Calculated properties

- AlGa3Sb4 (P3m1): r2SCAN+D3(BJ) (remark: doubtful: it includes the strain energy of another functional's geometry) ΔH_mix relative to AlSb (P63mc) and GaSb (P63mc) 1.808 meV/atom